| compound | symmetry | functional | remark | formation enthalpy [eV per atom] |
|---|---|---|---|---|
| Ti₄SnSe₁₀ (titanium tin selenide) | P-3m1 | HSE06+D3(BJ) | doubtful: it includes the strain energy of another functional's geometry | -1.08 |